| formula | symmetry | case | method | remark | defect formation energy [eV] |
|---|---|---|---|---|---|
| HgZn4Te5 | Cm | neutral Hg-on-Te antisite (site 1 of 5), 30-atom cell, from the pure elements | DFT-PBEsol | doubtful: it includes the strain energy of another functional's geometry | 2.7 |
| ordered Sn₀.₁₂₅Si₀.₃₇₅Ge₀.₅ | I4̄2m | neutral interstitial germanium (Geᵢ), 32-atom cell, from the pure elements | PET-OMat-S (machine-learned potential) | - | 3.1 |
| TiPtPd₂Si₄ | Pm | neutral silicon-on-platinum antisite defect (Si_Pt), 32-atom cell, from the pure elements | MS2 | doubtful: it includes the strain energy of another functional's geometry | 2.7 |
| hexagonal iron germanide | P6/mmm | neutral germanium vacancy (V_Ge) (site 1 of 2), 36-atom cell, Ge-rich | MACE-MPA-0 (machine-learned potential) | - | 2.4 |
| SnGe₃Se₂Te₂ | Pm | neutral tellurium-on-selenium antisite defect (Te_Se) (3-fold site), 32-atom cell, from the pure elements | DFT-r2SCAN | - | 0.4 |
| hcp lithium | - | neutral interstitial lithium (Liᵢ), 48-atom cell, from the pure elements | MEAM (force field) | - | 0.8 |
| LiSrTiH6 | F-43m | neutral Ti vacancy, 36-atom cell, from the pure elements | revPBE | doubtful: it includes the strain energy of another functional's geometry | 4.1 |
| WMoSSe₃ | P3m1 | neutral molybdenum vacancy (V_Mo), under -2% of biaxial strain in the (0001) plane, 24-atom cell, from the pure elements | PET-OMat-S+D3(BJ) (machine-learned potential) | - | 4.7 |
| Al₂SbBi | Pm | neutral antimony-on-aluminum antisite defect (Sb_Al) (site 6 of 6), 24-atom cell, from the pure elements | DFT-r2SCAN | doubtful: it includes the strain energy of another functional's geometry | 1.7 |
| W2MoReS8 | Pmm2 | neutral W vacancy (site 1 of 2), 24-atom cell, from the pure elements | DFT-r2SCAN | doubtful: it includes the strain energy of another functional's geometry | 6.1 |
| NaCd₃ | Fm3̄m | neutral cadmium vacancy (V_Cd) (next to 8 Cd), 32-atom cell, Cd-rich | SevenNet-0 (machine-learned potential) | - | 0.6 |
| HfZr₂TiSi₈ | Cm | neutral zirconium vacancy (V_Zr) (site 2 of 2), 36-atom cell, from the pure elements | MACE-MPA-0 (machine-learned potential) | - | 3.8 |
| β′-MoO3 | P21/c | neutral H interstitial, 32-atom cell, Mo-rich | DFT (LDA) | doubtful: it includes the strain energy of another functional's geometry | -1.4 |
| NbMoAs2 | P-3m1 | neutral As-on-Nb antisite (site 1 of 2), 32-atom cell, from the pure elements | PET-MAD-S 1.6 (machine-learned potential) | - | 3.4 |
| bixbyite In2O3 | Ia-3 | neutral In vacancy (site 2 of 2), 40-atom cell, In-rich | PET-OMat-S (machine-learned potential) | - | 8.8 |
| Bi2Te2Se | - | neutral Te-on-Se antisite in a sheet, under -1% of biaxial strain in its plane, 35-atom cell, from the pure elements | DFT-PBEsol | - | 0.5 |